Computed values

Q: What does optB88-vdW give for intermetallic CaPd4In2(100) surface (space group P42/mnm, #136) (7.8 Å slab) (remark: doubtful)?
A: The density of states N(E) averaged over approximately EF ± 0.2 eV is 0.493 states/eV per atom.

Q: What does PBEsol give for intermetallic V3Cr2Ru (space group P4/mmm, #123)?
A: The density of states N(E) averaged over approximately EF ± 0.2 eV is 0.701 states/eV per atom.

Q: What does PBEsol give for HfGeS (space group P4/nmm)?
A: The density of states N(E) averaged over approximately EF ± 0.2 eV is 0.174 states/eV per atom.

Task: estimate the HSE06 result for intermetallic Ca8Y(001) surface (space group I4/mmm, #139) (8.2 Å slab).
Answer: density of states N(E) averaged over approximately EF ± 0.2 eV 0.916 states/eV per atom

Task: estimate the LDA result for the (110) surface of rock-salt GaTe (space group Fm-3m) (8.2 Å film).
Answer: density of states N(E) averaged over approximately EF ± 0.2 eV 0.420 states/eV per atom

Task: estimate the HSE06 result for the (100) facet of AgSnMnTe3 (silver tin manganese telluride) (space group P21/m, #11) (15.1 Å slab).
Answer: density of states N(E) averaged over approximately EF ± 0.2 eV 0.238 states/eV per atom, electron spin polarization in an energy window around EF 82.04 % and highest spin magnetic moment among all atomic sites 4.356 Bohr magnetons

Task: estimate the PBEsol result for the (010) surface of MoPt2Ge3 (space group Pmc21) (9.3 Å film).
Answer: density of states N(E) averaged over approximately EF ± 0.2 eV 0.570 states/eV per atom

Q: What does PBEsol give for intermetallic Ca2LaGa6 (space group P6/mmm, #191)?
A: The density of states N(E) averaged over approximately EF ± 0.2 eV is 0.531 states/eV per atom, the Voigt–Reuss–Hill shear modulus is 39.98 GPa, the Young's modulus (Voigt–Reuss–Hill average) is 97.38 GPa, the c11 is 140.2 GPa, the c12 is 37.27 GPa and the c13 is 34.54 GPa.

Q: What does TM give for intermetallic ScAu3(001) surface (space group Pmmn, #59) (14.9 Å slab)?
A: The density of states N(E) averaged over approximately EF ± 0.2 eV is 0.471 states/eV per atom.

Q: What does vdW-DF2 give for intermetallic Fe8Pt (space group I4/mmm, #139)?
A: The density of states N(E) averaged over approximately EF ± 0.2 eV is 1.053 states/eV per atom, the electron spin polarization in an energy window around EF is 16.95 % and the highest spin magnetic moment among all atomic sites is 2.285 Bohr magnetons.

Task: estimate the r2SCAN result for the (11-20) surface of TaNbCN (space group P3m1) (8.9 Å film) (remark: doubtful: the average over energy may be far from the value at the Fermi level itself, and can even change the other way).
Answer: density of states N(E) averaged over approximately EF ± 0.2 eV 0.507 states/eV per atom

Q: What does r2SCAN give for the (0001) facet of Fe2Co2Ge (iron cobalt germanide) (space group R-3m, #166) (4.1 Å slab)?
A: The density of states N(E) averaged over approximately EF ± 0.2 eV is 0.650 states/eV per atom, the electron spin polarization in an energy window around EF is -54.87 % and the highest spin magnetic moment among all atomic sites is 3.184 Bohr magnetons.

Q: What does vdW-DF-C09 give for the (110) facet of Zr6N5 (zirconium nitride) (space group C2/m, #12) (13.9 Å slab)?
A: The density of states N(E) averaged over approximately EF ± 0.2 eV is 0.457 states/eV per atom.

Q: What does LDA give for intermetallic CrRu2(100) surface (space group C2/m, #12) (18.5 Å slab)?
A: The density of states N(E) averaged over approximately EF ± 0.2 eV is 1.085 states/eV per atom.

Q: What does PBEsol give for RhAu8 (space group I4/mmm)?
A: The density of states N(E) averaged over approximately EF ± 0.2 eV is 0.507 states/eV per atom, the Voigt–Reuss–Hill shear modulus is 21.87 GPa, the Young's modulus (Voigt–Reuss–Hill average) is 63.10 GPa, the c11 is 233.1 GPa, the c12 is 148.3 GPa and the c13 is 173.6 GPa.

Task: estimate the HSE06 result for intermetallic Sc4RhAu2Ag (space group R-3m, #166).
Answer: density of states N(E) averaged over approximately EF ± 0.2 eV 0.507 states/eV per atom

Task: estimate the HSE06 result for intermetallic LaPdAgSn2(100) surface (space group P4/nmm, #129) (4.6 Å slab).
Answer: density of states N(E) averaged over approximately EF ± 0.2 eV 0.569 states/eV per atom

Task: estimate the r2SCAN result for the (001) facet of Ba2TaO4 (barium tantalum oxide) (space group I4/mmm, #139) (13.3 Å slab).
Answer: density of states N(E) averaged over approximately EF ± 0.2 eV 0.343 states/eV per atom

Task: estimate the PBEsol result for intermetallic NiCu3(001) surface (space group Pmmn, #59) (4.3 Å slab).
Answer: density of states N(E) averaged over approximately EF ± 0.2 eV 0.594 states/eV per atom

Q: What does HSE06 give for intermetallic Ru2PtAl3 (space group P4/mmm, #123)?
A: The density of states N(E) averaged over approximately EF ± 0.2 eV is 0.235 states/eV per atom.

Q: What does vdW-DF give for a (110) film of Zr5In3 (about 8 Å thick ({101} on the underlying tetragonal axes))?
A: The density of states N(E) averaged over approximately EF ± 0.2 eV is 1.242 states/eV per atom.

Task: estimate the PBEsol result for BaAuGe2 (space group Cmcm).
Answer: density of states N(E) averaged over approximately EF ± 0.2 eV 0.403 states/eV per atom

Task: estimate the PBEsol result for intermetallic LaY2Cu(110) surface (space group P4/mmm, #123) (9.9 Å slab).
Answer: density of states N(E) averaged over approximately EF ± 0.2 eV 1.123 states/eV per atom

Q: What does HSE06 give for the (001) surface of CuIn2Sb2 (space group P21/c) (5.6 Å film) (remark: doubtful)?
A: The density of states N(E) averaged over approximately EF ± 0.2 eV is 0.207 states/eV per atom.

Q: What does OFR2 give for Sc3Sb2Te (space group C2/m, #12)?
A: The density of states N(E) averaged over approximately EF ± 0.2 eV is 0.398 states/eV per atom.

Q: What does r2SCAN+SOC give for intermetallic TaPt2 (space group I4/mmm, #139)?
A: The density of states N(E) averaged over approximately EF ± 0.2 eV is 0.395 states/eV per atom and the mean Fermi speed is 5.144 10⁵ m/s.

Q: What does HSE06 give for the (010) facet of RbO2 (rubidium superoxide) (space group C2/c, #15) (6.8 Å slab)?
A: The density of states N(E) averaged over approximately EF ± 0.2 eV is 0.621 states/eV per atom.

Q: What does PBEsol give for the (110) surface of MoCo2Al (space group Fm-3m) (4.1 Å film) (remark: doubtful)?
A: The density of states N(E) averaged over approximately EF ± 0.2 eV is 1.128 states/eV per atom.

Q: What does r2SCAN give for a slab model of the (010) surface of intermetallic Ti5TaCo6 (approx. thickness: 12 Å, orientation: {110} (parent cubic basis), substitution: Ir for outermost Co)?
A: The density of states N(E) averaged over approximately EF ± 0.2 eV is 0.698 states/eV per atom, the electron spin polarization in an energy window around EF is 52.51 % and the highest spin magnetic moment among all atomic sites is 1.392 Bohr magnetons.

Task: estimate the HSE12s result for Pt5PdGe2Si (space group Amm2) (remark: doubtful: the k-mesh, or the interpolation on it, may be too coarse).
Answer: density of states N(E) averaged over approximately EF ± 0.2 eV 0.190 states/eV per atom

Task: estimate the r2SCAN result for intermetallic Ga6Sn(100) surface (space group P4/nbm, #125) (8.6 Å slab) (remark: doubtful).
Answer: density of states N(E) averaged over approximately EF ± 0.2 eV 0.360 states/eV per atom

Task: estimate the PBEsol result for Sc4PtCu2Al (space group R-3m).
Answer: density of states N(E) averaged over approximately EF ± 0.2 eV 0.728 states/eV per atom, Voigt–Reuss–Hill shear modulus 42.21 GPa, Young's modulus (Voigt–Reuss–Hill average) 111.4 GPa, c11 167.1 GPa, c12 81.97 GPa and c13 62.76 GPa